Computed values

compound, space group, method, result
Ga3Sc4Si, Pmm2, DFT-r2SCAN, mean Bader basin volume (Sc) 12.5 Å³; mean Bader basin volume (Ga) 26.2 Å³; mean Bader basin volume (Si) 27.2 Å³
In3Cu3SiSe8, P-4, r2SCAN+rVV10, mean Bader basin volume (Cu) 15.5 Å³; mean Bader basin volume (In) 20.8 Å³; mean Bader basin volume (Si) 9.1 Å³; mean Bader basin volume (Se) 30.8 Å³
Nb2Ta, Cmmm, DFT-r2SCAN, mean Bader basin volume (Ta) 19.0 Å³; mean Bader basin volume (Nb) 17.5 Å³
IrRh2V3, Cmmm, DFT-r2SCAN, mean Bader basin volume (V) 9.6 Å³; mean Bader basin volume (Rh) 17.0 Å³; mean Bader basin volume (Ir) 18.7 Å³